Simulation summary

When H-decorated O vacancy near the interface of amorphous Al2O3 on amorphous SiO2 (in the amorphous Al2O3, 0.6 Å away from interface 1) is calculated with DFT (r2SCAN) (remark: one site in one model; one charge is only metastable; the glass itself may hold the carrier; includes a wider rearrangement of the stack; the same calculation in HSE06 missed its lab check), the Fermi level above the amorphous Al2O3 VBM at which charge states +1 and 0 have equal formation energy is 4.94 eV.
We ran PBE0-D3(BJ) on the gas-phase reaction MgEt2 → MgHEt + C2H4 (remark: not checked against measurements) and found that its reaction enthalpy at 298 K is 108.6 kJ mol⁻¹ and its ΔS of reaction at T = 298 K and p = 1 bar is 139 J/(mol K).
We ran r2SCAN-D4//ωB97X-D3(BJ) on the gas-phase dissociative electron attachment e⁻ + InMe(iPr) → In(iPr)⁻ + CH3 (remark: not checked against measurements) and found that its thermochemical threshold at 0 K is 0.73 eV.
When the uncharged aqueous species [HfBr(OH)3(H2O)2] (S = 0 state in an octahedral environment) is calculated with B3LYP-D4/C-PCM with 12 explicit outer waters (remark: a species may have a lower form), the average hafnium–bromine bond length is 2.873 Å, the mean bond length ⟨Hf–OH⟩ is 2.011 Å, the average Hf–O distance to the coordinated water molecules is 2.245 Å, the H-bond count with outer waters (solute as donor) is 7 and the number of H-bonds accepted by the solute from the outer waters is 5.
When N at an interstitial site (N(i)) in m-ZrO2 (charge -2, spin 1/2, about C1 symmetry, nucleus: Zr with 7 O at 2.10 to 2.44 Å and 1 N at 2.17 Å, 2.17 Å from the atom with the most spin) is calculated with hybrid DFT (HSE06) (remark: this charge is never the stable one; the isotropic part lacks core polarization), the axial hyperfine parameter b of ⁹¹Zr (defined by A∥ = a + 2b) is -1.59 MHz.
When a Zn atom (bonded to 4 O; 2.67 Å from the defect) at an O vacancy holding one H (charge +1; as H on metal; the missing O was bonded to 2 In and 1 Ga; nearest metals Ga at 1.7 Å, In at 2.2 Å, In at 2.3 Å, Zn at 2.7 Å and Zn at 3.5 Å) in amorphous mixed oxide of indium, gallium and zinc in the atomic proportions 4:2:3 is calculated with HSE06 on r2SCAN geometries (remark: such values missed their lab check; a learned potential made the glass), the QCC C_Q for Zn-67 is 19.8 MHz.
When a free pair of neutral silver atoms (lowest-energy electronic solution found, classical scattering integral over the repulsive part of the pair potential, energy as ECM) is calculated with scalar-relativistic MP2 (remark: not checked against measurements), the σMT(E = 100 eV) is 5.24 Å².
We ran DFT (r2SCAN) on orthorhombic ZrPdSb in Pnma (DFT-r2SCAN optimised structure, b0 < a0 < c0) and found that its product of bulk resistivity and electron mean free path for current along a, with constant mean free path is 21.1 ×10⁻¹⁶ Ω m², its product of bulk resistivity and electron mean free path for current along b, with constant mean free path is 38.3 ×10⁻¹⁶ Ω m², its ρ₀λ product along c (constant mean free path approximation) is 28.9 ×10⁻¹⁶ Ω m² and its ρ×λ figure of merit (constant mean free path, from the isotropic average of the conductivity tensor) is 27.8 ×10⁻¹⁶ Ω m².
We ran rev-vdW-DF2//r2SCAN+rVV10 on the reaction Mg (adatom) + In (top layer) → Mg (top layer) + In (adatom) (an adatom's exchange into the top layer) on clean InN (11-20) facet (surface cell area 1.40 nm²) (remark: not checked against measurements) and found that its activation energy barrier (Ea) is 0.38 eV and its ΔE‡_rev is 1.58 eV.
We ran r2SCAN+rVV10 with PBEsol's Born charges and ε∞ on anatase TiO2 with 1 Al for Ti and 1 interstitial Li in 16 formula units (lowest arrangement found, stress-free, space group C2, the ideal anatase cell's axes a ≤ b, single domain at 0 K and fixed strain) (remark: this method missed its lab check) and found that its large-signal permittivity along b over ±1 MV/cm is 53.8, its P_ind along b at 1 MV/cm is 4.67 μC/cm2 and its volumetric capacitive energy density at 1 MV cm⁻¹ along b is 2.33 J/cm³.
We ran r2SCAN+rVV10 on a surface Si atom (bonded to 3 Co and 3 Si, and to F of the adsorbate; 0.6 Å above the adsorbate-free surface's top heavy atom) beside reacted MoF6 (split into F4Mo (on Co and Si) and 2 × F (on Si)) on bare CoSi2(111), ending in a Si-Co-Si trilayer (coverage 0.91 per nm²) (remark: other products may be lower) and found that its minimum bond distance r_min(Si–Co) is 2.35 Å, its largest bonded Si–Co distance is 2.41 Å, its smallest bond length d(Si–Si) is 2.38 Å, its longest Si-Si bond distance is 2.41 Å and its silicon–fluorine bond distance to the adsorbate is 1.60 Å.
When the decomposition of adsorbed CH3C to adsorbed CH3 and adsorbed atomic carbon over the Si-terminated (011) surface of MnP-structured RhSi (lattice constants b < a < c) is calculated with RPBE//rev-vdW-DF2, the activation energy from the adsorbed reactant is 1.70 eV.
We ran rev-vdW-DF2 on Mo(C6H6)2 adsorbed on Mo(110) precovered with 11.4 O per nm² (1.75 nm² cell) (remark: includes a transfer of charge that depends on the cell, and is probably overstated; the layer has a lower arrangement that the search missed) and found that its q_Bader(ads) is 0.80 e, its ΔΦ (after minus before adsorption) is -2.19 eV and its top harmonic vibrational frequency of the adsorbed species is 3117 cm⁻¹.
We ran DFT-PBEsol on Ta-site Bi impurity at the screw dislocation (b = 1/2⟨111⟩) in cubic Ta in Im-3m (1/2⟨111⟩ dislocation, line along ⟨111⟩, one defect every 8.5 Å along the dislocation) and found that its Bi nearest-neighbour distance in bulk is 2.9 Å and its Löwdin atomic charge on Bi (bulk) is 0.00 e.
When the reaction O-H* + HfCl4 → O-HfCl3* + HCl at a full inhibitor layer of aniline (bound by aniline + OH* → C6H6N* + H2O; 4.2 per nm²), less one molecule per cell, on amorphous HfO2 surface with an OH density of 6.7 nm⁻² (1.19 nm² surface unit cell) is calculated with r2SCAN+rVV10 (remark: not checked against measurements; one patch of a glass that a learned potential made), the reaction energy between isolated reactants and isolated products is -0.72 eV.
We ran TASK on an O vacancy near the interface of amorphous Al2O3 on amorphous InGaZn4O7 (1.0 Å into the amorphous InGaZn4O7 from interface 1) (remark: one site in one model; one charge is only metastable; the glass itself may hold the carrier; a lower structure may be missing; the same calculation in HSE06 missed its lab check) and found that its Fermi level above the amorphous InGaZn4O7 VBM at which charge states +2 and +1 have equal formation energy is 2.41 eV.